Task: estimate the DFT-PBEsol result for TaW6 (R-3).
Answer: calculated VBM–CBM gap 0.00 eV

Task: estimate the DFT (LDA) result for a neutral In monovacancy (VIn) in a sheet of InTe (36-site supercell) (remark: doubtful).
Answer: total spin moment per cell 0.002 Bohr magnetons and maximum site-projected spin moment 0.000 Bohr magnetons

Q: What does DFT-r2SCAN give for the (11-20) facet of KAsF6 (R-3m, rhombohedral) (15.0 Å thick layer)?
A: The surface energy γ is 0.12 J/m².

Task: estimate the MACE-MPA-0+D3(BJ) (machine-learned potential) result for substitutional Sb on the S site (SbS) (site 2 of 2) in rhombohedral MoS2 (1 out of 32).
Answer: ΔE_sub 1.94 eV

Q: What does rVV10 give for a neutral native Na interstitial (Na_i) in NaAgCl6 (P-1, triclinic) (32-site supercell)?
A: The maximum site-projected spin moment is 0.177 Bohr magnetons.

Q: What does MACE-MPA-0 (machine-learned potential) give for a neutral O monovacancy (VO) in SrCu7O12 (Im-3, cubic) (40-atom host supercell, chemical potentials taken from the elemental phases)?
A: The energy of formation is 0.68 eV.

Q: What does AM05 give for W4MoN5 (P-6m2, hexagonal)?
A: The electronic density of states near the Fermi level (within about 0.4 eV) is 0.540 states/eV per atom.

Q: What does DFT-HSE06 give for substitutional Al on the Ga site (AlGa) in Ag2GaBSe4 (I-4, tetragonal) (1 out of 4) (remark: doubtful: it includes the strain energy of another functional's geometry)?
A: The ΔE_sub is -0.71 eV.

Task: estimate the DFT-r2SCAN result for the (100) surface of Pt2CuGa (I4/mmm) (6.0 Å film).
Answer: electronic density of states near the Fermi level (within about 0.2 eV) 0.366 states/eV per atom

Q: What does DFT-HSE06 give for a neutral La monovacancy (VLa) in CaLaAgSe3 (Cmcm, orthorhombic) (36-atom host supercell, chemical potentials taken from the elemental phases) (remark: doubtful: it includes the strain energy of another functional's geometry)?
A: The energy of formation is 8.76 eV.

Task: estimate the DFT-HSE06 result for the (100) facet of CaLa5Au6 (Immm, orthorhombic) (7.9 Å thick layer) (remark: doubtful: it includes the strain energy of another functional's geometry).
Answer: surface energy γ 0.75 J/m²

Task: estimate the EAM (force field) result for Ag8Cu (C2/m, monoclinic).
Answer: bulk modulus K 109 GPa

Q: What does HSE06+D3 give for a two-dimensional (2D) nanosheet of CuB2C8N8 (C2/m, monoclinic) (1 monolayer)?
A: The EA is 6.11 eV.

Q: What does HISS give for the (100) facet of PbSn4S5 (I4, tetragonal) (9.1 Å thick layer)?
A: The EA is 3.29 eV.

Q: What does DFT-r2SCAN give for substitutional Al on the In site (AlIn) in Ge2BiInTe5 (P3m1, trigonal) (1 out of 4)?
A: The electronic density of states near the Fermi level (within about 0.4 eV) is 0.252 states/eV per atom.

Task: estimate the EAM (force field) result for Pt2Pd3Cu (P4/mmm, tetragonal).
Answer: bulk modulus K 200 GPa